| Compound | System | Functional | Remark | Result |
|---|---|---|---|---|
| Si–N bond-breaking reaction between NH2O⁻ and a cluster mimicking silicon nitride (SiF3-N(SiH3)2) under aqueous conditions | 3 further explicit waters, etchant at 1 mol/L, associative path | r²SCAN-D4/SMD//B3LYP-D4 | this method missed its lab check; the change with temperature is unreliable; ωB97M-V's Si-N barriers are far below those from measured etch rates | base-10 logarithm of the per-bond Eyring rate in s⁻¹ at 80 °C and an etchant concentration of 1 mol L⁻¹ 6.8 |
| reaction Si(SiH3)F2-SiH3 + OH⁻ (Si-Si cleavage, aqueous, Si cluster model) | 4 further explicit waters, etchant at 1 mol/L, associative path | ωB97M-V/C-PCM//B3LYP-D4 | this method missed its lab check; the change with temperature is unreliable | base-10 logarithm of the per-bond Eyring rate in s⁻¹ at 80 °C and an etchant concentration of 1 mol L⁻¹ 6.7 |
| the aqueous cleavage of the Ge-Ge bond of Ge(OH)2F-GeH3 (a cluster model of germanium) by HF | 3 further explicit waters, etchant at 1 mol/L, associative path | LC-ωPBE-D3(BJ)/SMD//B3LYP-D4 | this method missed its lab check; the change with temperature is unreliable; ωB97M-V's barriers for Ge and SiGe are far above those from measured etch rates | base-10 logarithm of the per-bond Eyring rate in s⁻¹ at 80 °C and an etchant concentration of 1 mol L⁻¹ -16.7 |
| aqueous-phase scission of the silicon–oxygen bond in Si(OH)F2-OSiH3 (a molecular model for SiO2) by HF | no further explicit waters, etchant at 1 mol/L, associative path | LC-ωPBE-D3(BJ)/SMD//B3LYP-D4 | this method missed its lab check; the change with temperature is unreliable | base-10 logarithm of the per-bond Eyring rate in s⁻¹ at 80 °C and an etchant concentration of 1 mol L⁻¹ -2.3 |
| Si–C bond cleavage by aqueous F⁻ in the low-k organosilicate cluster model Si(OH)3-CH3 | 1 further explicit water, etchant at 1 mol/L, associative path | ωB97M-V/C-PCM//B3LYP-D4 | this method missed its lab check; the change with temperature is unreliable; B3LYP-D4 and ωB97M-V disagree, so the saddle may be misplaced; with so few waters the barrier may be far off | base-10 logarithm of the per-bond Eyring rate in s⁻¹ at 80 °C and an etchant concentration of 1 mol L⁻¹ -7.2 |
| aqueous cleavage of the Si-O bond of SiF-O at a corner of the prism Si6O9, on the edge between its two triangles, whose other corners bear H (a cluster model of SiO2) by water (helped by H3PO4) | 3 further explicit waters, etchant at 1 mol/L, associative path | r²SCAN-D4/SMD//B3LYP-D4 | this method missed its lab check; the change with temperature is unreliable | base-10 logarithm of the per-bond Eyring rate in s⁻¹ at 80 °C and an etchant concentration of 1 mol L⁻¹ 2.4; base-10 logarithm of the per-bond Eyring rate in s⁻¹ at 160 °C and an etchant concentration of 1 mol L⁻¹ 2.3 |
| aqueous-phase hydrolysis of the Si-O linkage by water in the Si(OH)2F-OSi(OH)3 cluster representing SiO2 | no further explicit waters, etchant at 1 mol/L, associative path | r²SCAN-D4/SMD//B3LYP-D4 | this method missed its lab check; the change with temperature is unreliable | log10 of the pseudo-first-order Eyring rate constant per bond in s⁻¹ at 80 °C in pure water -5.9; log10 of the pseudo-first-order Eyring rate constant per bond in s⁻¹ at 160 °C in pure water -3.4 |
| the aqueous cleavage of the Si-C bond of Si(OH)3-CH3 (a cluster model of a low-k organosilicate) by acid hydrolysis with H3O⁺ | 1 further explicit water, etchant at 1 mol/L, dissociative path | PBE0-D3(BJ)/SMD//B3LYP-D4 | this method missed its lab check; the change with temperature is unreliable; with so few waters the barrier may be far off | base-10 logarithm of the per-bond Eyring rate in s⁻¹ at 80 °C and an etchant concentration of 1 mol L⁻¹ -10.9; base-10 logarithm of the per-bond Eyring rate in s⁻¹ at 160 °C and an etchant concentration of 1 mol L⁻¹ -7.9 |